Computed values

We ran GGA-PBEsol on ScPd2In2 [P-3m1, No. 164] and found that its near-Fermi-level density of states (DOS, window half-width ≈ 0.2 eV) is 0.354 states/eV per atom. We ran r²SCAN on a thin film exposing the (100) face of Ir8Rh (slab thickness ca. 8 Å, Miller indices {110} in the underlying cubic lattice, Ni substitution at the outermost Ir positions) and found that its near-Fermi-level density of states (DOS, window half-width ≈ 0.2 eV) is 1.157 states/eV per atom, its spin polarization near EF is -6.13 % and its largest local magnetic moment (spin contribution) is 0.898 μB. When the Ta3Mo4 (0001) surface [R-3m, No. 166] (13.0 Å thick layer) is calculated with r²SCAN, the near-Fermi-level density of states (DOS, window half-width ≈ 0.2 eV) is 0.707 states/eV per atom. When SrCaPtAu [F-43m, No. 216] is calculated with GGA-PBEsol, the near-Fermi-level density of states (DOS, window half-width ≈ 0.2 eV) is 0.464 states/eV per atom, the mean carrier speed at the Fermi energy is 6.924 10⁵ m/s, the shear modulus (VRH average) is 23.13 GPa, the E_VRH is 61.53 GPa, the elastic constant C11 is 90.43 GPa and the elastic constant C12 is 45.33 GPa. We ran mBEEF on the (100) surface of CaNiSb2 [P4/nmm] (4.3 Å film) (remark: doubtful) and found that its near-Fermi-level density of states (DOS, window half-width ≈ 0.2 eV) is 0.597 states/eV per atom. When W4Rh5Zn [P4/mmm, No. 123] is calculated with HSE, the near-Fermi-level density of states (DOS, window half-width ≈ 0.2 eV) is 0.381 states/eV per atom. We ran HSE on the Zr3PtN (110) surface [Cmcm, No. 63] (9.6 Å thick layer) and found that its near-Fermi-level density of states (DOS, window half-width ≈ 0.2 eV) is 0.478 states/eV per atom. When the (100) surface of RuNi4Al5 [C2/m] (5.9 Å film) is calculated with GGA-PBEsol, the near-Fermi-level density of states (DOS, window half-width ≈ 0.2 eV) is 0.495 states/eV per atom. When the (110) surface of MgIrRhAl [F-43m] (8.5 Å film) is calculated with r2SCAN+SOC (remark: doubtful), the near-Fermi-level density of states (DOS, window half-width ≈ 0.2 eV) is 0.517 states/eV per atom. When a thin film exposing the (001) face of YRuSn2 (around 11 Å in thickness, indices relative to the ordered structure's axes, outermost Sn exchanged for Pb) is calculated with r²SCAN, the near-Fermi-level density of states (DOS, window half-width ≈ 0.2 eV) is 0.554 states/eV per atom. We ran GAM on the (11-20) surface of Y3N2 [R-3m] (6.9 Å film) and found that its near-Fermi-level density of states (DOS, window half-width ≈ 0.2 eV) is 0.711 states/eV per atom. When a two-dimensional structure of HfTaSe2Te2 [P2/m, No. 10] (3L) is calculated with LDA, the near-Fermi-level density of states (DOS, window half-width ≈ 0.2 eV) is 0.473 states/eV per atom. We ran rev-vdW-DF2 on the Ru (0001) surface [R-3m, No. 166] (4.3 Å thick layer) and found that its near-Fermi-level density of states (DOS, window half-width ≈ 0.2 eV) is 1.420 states/eV per atom. We ran HSE12s+SOC on a thin film exposing the (10-10) face of Ba2YS3 (around 14 Å in thickness, indices relative to the ordered structure's axes, outermost Ba exchanged for Sr) and found that its near-Fermi-level density of states (DOS, window half-width ≈ 0.2 eV) is 0.276 states/eV per atom. We ran N12 on the BaSr2Au6 (10-10) surface [P6/mmm, No. 191] (7.1 Å thick layer) (remark: doubtful) and found that its near-Fermi-level density of states (DOS, window half-width ≈ 0.2 eV) is 0.275 states/eV per atom. We ran HSE on the Mg2Sc3Pd4 (10-10) surface [P-3m1, No. 164] (7.9 Å thick layer) and found that its near-Fermi-level density of states (DOS, window half-width ≈ 0.2 eV) is 0.542 states/eV per atom.